Within r2SCAN+rVV10, a bilayer with ZrSeS on top of BiOI is found to have an Eb of 12.2 meV/Å^2, an interlayer distance of 3.52 angstrom and an interface dipole of 0.0720 eV. a bilayer with W0.75Mo0.25Se2 on top of ZrS2 was studied in r2SCAN+rVV10, where its Eb equals 15.7 meV/Å^2, its interlayer distance equals 3.41 angstrom and its interface dipole equals -0.119 eV.